Calculated properties

formula & method & remark & enthalpy of reaction at 298 K [kJ/mol] \\
\hline
the gas-phase ligand exchange W(CH3)F5 + Al(CH3)3 → W(CH3)2F4 + Al(CH3)2F & r²SCAN-D4//ωB97X-D3(BJ) & not checked against measurements & -70.0 \\